tetragonal Mg2 O4 Pb1 Sn1 (I4mm, no. 107)
functional: PBE+D3(BJ)
density: 5.286 g/cm³
mean distance to the nearest neighbour: 2.078 Å
lattice constant a: 5.561 Å
lattice constant c: 8.909 Å
mean distance from Sn to its 4 nearest neighbours: 2.208 Å
mean distance from Mg to its 4 nearest neighbours: 2.010 Å

PbSi3C2Ge2 (Pm)
functional: DFT (PBE)
density: 5.461 g/cm³
mean distance to the nearest neighbour: 2.131 Å
lattice constant a: 6.240 Å
lattice constant b: 3.196 Å
lattice constant c: 14.32 Å
β of the conventional cell: 101.1 °